DFT results

Q: What does revTPSS give for TaCrIr6 [#123]?
A: The DOS near E_F (about ±0.2 eV) is 0.636 states/eV per atom, the spin polarisation near the Fermi level is 36.07 % and the largest on-site spin moment is 1.964 Bohr magnetons.

Task: estimate the DFT (LDA) result for VPtS3Se [#6] (at the lattice parameters of SnPtS3Se).
Answer: DOS near E_F (about ±0.2 eV) 0.599 states/eV per atom, spin polarisation near the Fermi level 76.12 % and largest on-site spin moment 1.137 Bohr magnetons

Task: estimate the DFT-PBEsol result for IrAgCu2Al4 [#156] (+0.8% uniaxial deformation along [0001]).
Answer: DOS near E_F (about ±0.2 eV) 0.234 states/eV per atom, E(ε) − E(0) 0.682 meV per atom and longitudinal stress in uniaxial tension (+) or compression (−) 1.808 GPa

Q: What does LAK give for Ta2Se3 [#11] ((001) plane strained biaxially by +1.5%)?
A: The DOS near E_F (about ±0.2 eV) is 0.367 states/eV per atom.

Task: estimate the DFT (LDA) result for Cr2ZnC [R-3m].
Answer: DOS near E_F (about ±0.2 eV) 0.990 states/eV per atom and average electron speed at the Fermi level 2.391 10⁵ m/s

Q: What does BLYP give for CaMnIrGe2 [#119]?
A: The DOS near E_F (about ±0.2 eV) is 0.350 states/eV per atom, the spin polarisation near the Fermi level is -7.43 % and the largest on-site spin moment is 2.755 Bohr magnetons.

Task: estimate the OFR2 result for NbW8 [I4/mmm] (-1.5% biaxial strain in the (001) plane).
Answer: DOS near E_F (about ±0.2 eV) 0.391 states/eV per atom

Task: estimate the LAK result for ordered TiP0.5Sb0.5 [#194] (+2% uniaxial deformation along [11-20]).
Answer: DOS near E_F (about ±0.2 eV) 0.372 states/eV per atom, E(ε) − E(0) 3.500 meV per atom and longitudinal stress in uniaxial tension (+) or compression (−) 2.856 GPa

Task: estimate the DFT-r2SCAN result for CdIn2GeBi4 [#121].
Answer: DOS near E_F (about ±0.2 eV) 0.066 states/eV per atom

Task: estimate the rev-vdW-DF2+SOC result for Cu2Sb-type MnAlGe (-1% uniaxial deformation along [100]).
Answer: DOS near E_F (about ±0.2 eV) 0.553 states/eV per atom, largest on-site spin moment 1.750 Bohr magnetons and largest magnitude of the atomic orbital moment μ_L 0.021 Bohr magnetons
When unstrained MnAlGe (Cu2Sb type, P4/nmm) is measured, the ordered moment is 1.7 μB (for Mn, M(I) site).

Q: What does BEEF-vdW give for Nb2TiTa5 [Imm2]?
A: The DOS near E_F (about ±0.2 eV) is 1.428 states/eV per atom.

Q: What does BLYP give for YGe2 [#141] ((001) plane strained biaxially by +1%)?
A: The DOS near E_F (about ±0.2 eV) is 0.343 states/eV per atom.